Computed values

hafnium(IV) telluride (space group P6₃/mmc)
functional: r2SCAN-L
remark: doubtful: it includes the strain energy of another functional's geometry
E_form: -0.81 eV/atom

h-boron nitride, +1.5% uniaxial strain along [1-100], other dimensions held
functional: r2SCAN+rVV10
remark: doubtful
directionally averaged hole effective mass (harmonic mean): 1.010 m_0

Ag₆AsPTe₈ (space group Pm)
functional: MS0
electronic density of states near the Fermi level (within about 0.4 eV): 0.218 states/eV per atom

Ti₄C₃Sn (space group R3̄m)
functional: PET-OMAD-S (machine-learned potential)
volume: 12.3 Å3/atom

ordered Ga₀.₃₇₅Al₀.₆₂₅As (space group Cm)
functional: HSE06@PBE
calculated energy gap: 1.80 eV

Zn₄Cd₂S₅Te (space group P3), -1.5% biaxial strain in the (0001) plane
functional: LAK
calculated energy gap: 2.48 eV

PtSn₃S₇Te (space group R3m), +3% uniaxial strain along [0001], other dimensions held
functional: r2SCAN meta-GGA
remark: doubtful: two programs disagree under PBEsol
me*: 0.55 m_0

Nb₅Li₂K₃O₁₅ (space group P4/mbm), +3% biaxial strain in the (110) plane, other dimensions held
functional: r2SCAN+rVV10
calculated direct band gap: 2.480 eV
lab value: unstrained Nb5Li2K3O15 (P4bm): band gap = 3.2 eV (298 K)

Cd₂NF (space group Fd3̄m), on the lattice of Ca2NF
functional: r2SCAN meta-GGA
electronic density of states near the Fermi level (within about 0.4 eV): 0.260 states/eV per atom

γ-GaSe (space group R3m), +0.5% uniaxial strain along [11-20]
functional: rev-vdW-DF2
me*: 0.09 m_0
lab value: unstrained GaSe (phase not stated): electron mass = 1.6 m_e (along c)

Co2Sn3Pb (space group Pn-3m)
functional: PET-OMat-S (machine-learned potential)
E_form: 0.07 eV/atom

MoW₃Se₄Te₄ (space group Pm), +3% biaxial strain in the (001) plane
functional: r2SCAN+rVV10
calculated energy gap: 0.00 eV